Computed values

formula	symmetry	system	method	distance from Ga to its nearest atom (at the core, charge 0) [Å]	Löwdin charge of Ga (at the core, charge 0) [e]	distance of its best site from the core's centre (charge 0) [Å]	excess Voronoi volume of its best site in the clean core (charge 0) [%]
indium phosphide	F-43m, no. 216	substitutional Ga on the In site at the In-core 90° Shockley partial, Burgers vector 1/6⟨112⟩, line along ⟨110⟩, glide plane (111), core structure: glide set, with the double-period reconstruction, one defect per 16.7 Å of line	r2SCAN	2.36	0.14	4.8	-4.1